At the BEEF-vdW level, GaBPAs (space group R3m) shows a transverse speed of sound in a polycrystal of 3.981 km/s and an elastic Debye temperature of 503.7 K.
At the DFT (PBEsol) level, CaWSe4 (space group I41/a) shows a transverse speed of sound in a polycrystal of 1.188 km/s and an elastic Debye temperature of 134.3 K.
At the DFT (PBEsol) level, CsMg3CdSb3 (space group Pmm2) shows a transverse speed of sound in a polycrystal of 1.810 km/s and an elastic Debye temperature of 189.9 K.
At the DFT (PBEsol) level, Ta2W2Co (space group I4/mmm) (lattice fixed to that of Ta2W2Ru) shows a transverse speed of sound in a polycrystal of 2.277 km/s and an elastic Debye temperature of 301.8 K.
According to DFT (PBEsol), Sr2SiS4 (space group P21/m) has a transverse speed of sound in a polycrystal of 2.376 km/s and an elastic Debye temperature of 274.8 K.
At the DFT (PBEsol) level, Ti8Fe6IrRh (space group I4/mmm) shows a transverse speed of sound in a polycrystal of 3.130 km/s and an elastic Debye temperature of 445.1 K.
According to DFT (PBEsol), Rh2AgCu3 (space group P4/mmm) has a transverse speed of sound in a polycrystal of 2.242 km/s and an elastic Debye temperature of 319.5 K.
According to PET-OMAD-S (machine-learned potential), CdHgZn2S4 (space group Aem2) has a transverse speed of sound in a polycrystal of 2.113 km/s and an elastic Debye temperature of 252.5 K.
According to DFT (PBEsol), MgIn2ZrN4 (space group Pmm2) has a transverse speed of sound in a polycrystal of 3.143 km/s and an elastic Debye temperature of 434.9 K.
According to DFT-LDA, CuGa2Te4 (space group P-42m) has a transverse speed of sound in a polycrystal of 1.656 km/s and an elastic Debye temperature of 181.7 K.
At the r2SCAN meta-GGA level, Mn3FePt4 (space group P4/mmm) (remark: not the ground state) shows a transverse speed of sound in a polycrystal of 2.381 km/s and an elastic Debye temperature of 323.5 K.
According to DFT (PBEsol), Sr4CoAg3 (space group R-3m) (remark: not the ground state) has a transverse speed of sound in a polycrystal of 1.716 km/s and an elastic Debye temperature of 190.3 K.
According to r2SCAN meta-GGA, Mg2Ge2P3As (space group C2) has a transverse speed of sound in a polycrystal of 3.186 km/s and an elastic Debye temperature of 373.8 K.
At the MACE-MPA-0 (machine-learned potential) level, Ta4WMo3 (space group Fmmm) shows a transverse speed of sound in a polycrystal of 2.350 km/s and an elastic Debye temperature of 307.0 K.
At the SOGGA level, InB6As7 (space group R3) shows a transverse speed of sound in a polycrystal of 4.156 km/s and an elastic Debye temperature of 552.5 K.
At the HISS level, Nb2Pd (space group Fmmm) shows a transverse speed of sound in a polycrystal of 2.599 km/s and an elastic Debye temperature of 341.3 K.
According to DFT (PBEsol), Cd3PCl3 (space group Pm) has a transverse speed of sound in a polycrystal of 1.378 km/s and an elastic Debye temperature of 147.7 K.
At the DFT (PBEsol) level, CsBH2F2 (space group P1) shows a transverse speed of sound in a polycrystal of 1.397 km/s and an elastic Debye temperature of 180.5 K.
According to DFT (PBEsol), Al5PAs3Sb (space group Imm2) has a transverse speed of sound in a polycrystal of 3.228 km/s and an elastic Debye temperature of 373.5 K.
According to r2SCAN meta-GGA, Pb2HgS2Te (space group Cm) has a transverse speed of sound in a polycrystal of 1.309 km/s and an elastic Debye temperature of 139.6 K.
According to r2SCAN meta-GGA, HfV2In (space group P4/mmm) (lattice fixed to that of HfZr2In) has a transverse speed of sound in a polycrystal of 2.198 km/s and an elastic Debye temperature of 256.5 K.
At the MACE-MPA-0 (machine-learned potential) level, FeRuGa (space group P1) shows a transverse speed of sound in a polycrystal of 2.337 km/s and an elastic Debye temperature of 329.8 K.
According to r2SCAN meta-GGA, VMoCo8 (space group P4/m) (remark: doubtful) has a transverse speed of sound in a polycrystal of 3.403 km/s and an elastic Debye temperature of 500.3 K.
According to PET-OMat-S (machine-learned potential), HfZr3Pb2As2 (space group P-6m2) has a transverse speed of sound in a polycrystal of 1.796 km/s and an elastic Debye temperature of 211.6 K.